Calculated properties

- gas-phase protolysis PtH(CH3)(cod) + H2 → PtH2(cod) + CH4, cod: 1,5-cyclooctadiene: r²SCAN-D4//ωB97X-D3(BJ) (remark: the same calculation in ωB97M-V missed its lab check on activation energies) enthalpy of the singlet transition state for step 2 of 2 relative to the separated reactants at 298 K 93.6 kJ/mol
- the gas-phase ligand exchange ReF6 + TiCl4 → ReClF5 + TiCl3F: PBE0-D3(BJ)//ωB97X-D3(BJ) (remark: not checked against measurements; strong spin-orbit coupling is left out) relative enthalpy of the transition state at 298 K, doublet path, step 1/2, versus separated reactants 60.2 kJ/mol
- NiCl2 + SiH2Cl2 → NiHCl + SiHCl3 (gas-phase ligand exchange): ωB97M-V//ωB97X-D3(BJ) (remark: not checked against measurements) H(TS) − H(separated reactants) at 298 K for triplet step 2 of 2 32.5 kJ/mol
- NbBr5 + BCl3 → NbBr4Cl + BBrCl2 (gas-phase ligand exchange): r²SCAN-D4//ωB97X-D3(BJ) (remark: not checked against measurements) enthalpy of the singlet transition state for step 2 of 2 relative to the separated reactants at 298 K 18.6 kJ/mol
- SnCl2 + BBr3 → SnBrCl + BBr2Cl (gas-phase ligand exchange): PBE0-D3(BJ)//ωB97X-D3(BJ) (remark: not checked against measurements) enthalpy of the singlet transition state for step 1 of 2 relative to the separated reactants at 298 K -17.5 kJ/mol
- gas-phase ligand exchange Ir(acac)(cod) + Al(CH3)3 → Ir(CH3)(cod) + Al(acac)(CH3)2, acac: acetylacetonate, cod: 1,5-cyclooctadiene: PW6B95-D3(BJ)//ωB97X-D3(BJ) (remark: not checked against measurements; a lower saddle may exist) enthalpy of the singlet transition state for step 2 of 2 relative to the separated reactants at 298 K -100.9 kJ/mol
- gas-phase ligand exchange Pt(MeCp)(CH3)3 + Al(C2H5)3 → Pt(C2H5)(MeCp)(CH3)2 + Al(C2H5)2(CH3): PBE0-D3(BJ)//ωB97X-D3(BJ) (remark: not checked against measurements; a lower saddle may exist) enthalpy of the singlet transition state for step 1 of 2 relative to the separated reactants at 298 K 54.4 kJ/mol
- gas-phase protolysis MoCp2Cl2 + N2H4 → Mo(NH2NH)Cp2Cl + HCl: PW6B95-D3(BJ)//ωB97X-D3(BJ) (remark: the same calculation in ωB97M-V missed its lab check on activation energies) enthalpy of the singlet transition state for step 1 of 2 relative to the separated reactants at 298 K 87.7 kJ/mol
- vapor-phase exchange reaction of Nb(CH3O)5 with SiH3N(CH3)2 yielding Nb(N(CH3)2)(CH3O)4 and SiH3OCH3: ωB97M-V//ωB97X-D3(BJ) (remark: not checked against measurements) enthalpy of the singlet transition state for step 2 of 2 relative to the separated reactants at 298 K -11.7 kJ/mol
- the gas-phase protolysis SiCl(CH3)3 + PH3 → CH3Si(CH3)2PH2 + HCl: PW6B95-D3(BJ)//ωB97X-D3(BJ) (remark: the same calculation in ωB97M-V missed its lab check on activation energies) enthalpy of the singlet transition state for step 1 of 2 relative to the separated reactants at 298 K 128.4 kJ/mol